DD-r²SCAN gives Zr_Si-Zr_Si in alpha-quartz O₂Si (P3₂21, No. 154) (total spin moment of 0 μB in the 0 charge state and 1 μB in the -1 charge state, with a metastable structure in the -1 charge state) (remark: the same atoms are lower as another defect; the pair isn't bound at some charges) a trap level E_t − E_v (−1/0) of 9.13 eV and a trap depth E_c − E_t (−1/0) of 1.45 eV.
r2SCAN predicts that Oᵢ-Hᵢ in polar orthorhombic HfO₂ (Pca2₁, No. 29) (charge -3, C1 symmetry, local vibrational mode: the 2nd highest of 4) has a Δω_harm (H→D at the defect) of -359.6 cm^-1 and a harmonic frequency ratio r = ω(H)/ω(D) for deuterium substitution of the defect's hydrogen of 1.384.